Calculated properties

1. Sc3ZnC (Imma), (010) surface: r2SCAN γ_surf 1.3 J/m2
2. Sc3GaN2 (P63/mmc), (0001) surface: r2SCAN γ_surf 2.0 J/m2
3. Ti4Ir3 (P-1), (021) surface: r2SCAN γ_surf 2.0 J/m2
4. AlHf(001) slab (P4/mmm): r2SCAN γ_surf 2.2 J/m2
5. ZnSiBi2 (I-42d), (101) surface: r²SCAN+rVV10 γ_surf 0.7 J/m2
6. wurtzite zinc sulphide(11-20) slab (P63mc): r2SCAN γ_surf 0.5 J/m2
7. ZrFeSbO6(021) slab (P21/c): r2SCAN γ_surf 1.3 J/m2
8. Zn3SeS2(101) slab (Cc): r²SCAN+rVV10 γ_surf 0.6 J/m2
9. Sn2GaPd8(112) slab (P4/mmm): r2SCAN γ_surf 1.3 J/m2
10. Pd3MnGe2(121) slab (Pmc21): r2SCAN γ_surf 1.1 J/m2
11. Sn4PtCo(101) slab (P4/mmm), spin-restricted: r2SCAN γ_surf 0.7 J/m2
12. BaMg2F6 (P4/mmm), (101) surface: r2SCAN γ_surf 0.5 J/m2
13. Cu2ZnSnTe2Se2 (P1), (10-1) surface: r²SCAN+rVV10 γ_surf 0.6 J/m2
14. CrTaO4 (chromium tantalate) (I41md), (100) slab: r²SCAN+rVV10 γ_surf 1.4 J/m2
15. Pd15ZrMg4(113) slab (P4/mmm): r2SCAN γ_surf 1.6 J/m2
16. Zr2CuSb3 (P21/m), (001) surface: r²SCAN+rVV10 γ_surf 0.7 J/m2
17. murdochite-type Ni6MnO8 (Fm-3m), (210) surface: r²SCAN+U γ_surf 1.8 J/m2
18. Al3NiHf2(10-11) slab (R-3m): r2SCAN γ_surf 1.9 J/m2
19. Sc4AsTe3(201) slab (Cmmm): r2SCAN γ_surf 0.4 J/m2
20. double perovskite MoMnSr2O6(10-1) slab (P21/c): r²SCAN+U γ_surf 1.1 J/m2
21. Zn4BaKAs4(001) slab (P4/mmm): r²SCAN+rVV10 γ_surf 0.4 J/m2
22. Dy2Se2S(011) slab (Immm): r²SCAN+rVV10 γ_surf 0.6 J/m2
23. cubic LaAlO3 (Pm-3m), (310) surface: r2SCAN γ_surf 1.8 J/m2
24. Ga2Mg4Nd(100) slab (P42/mnm): r2SCAN γ_surf 1.0 J/m2
25. CsSbS2 (P21/c), (110) surface: r2SCAN γ_surf 0.1 J/m2
26. Al2CoFe4(10-14) slab (R-3m): r2SCAN γ_surf 2.4 J/m2
27. Pd2Y3(21-31) slab (R-3): r²SCAN+rVV10 γ_surf 1.2 J/m2
28. Cd4CsP3(001) slab (P4/mmm): r²SCAN+rVV10 γ_surf 0.4 J/m2
29. AgBSe2(010) slab (Cc): r²SCAN+rVV10 γ_surf 0.3 J/m2
30. BaCdO2 (Pnma), (014) surface: r2SCAN γ_surf 0.9 J/m2
31. Ti10O13(40-3) slab (C2/m): r2SCAN γ_surf 1.2 J/m2
32. Zn2Ta(11-22) slab (P63/mmc): r2SCAN γ_surf 2.2 J/m2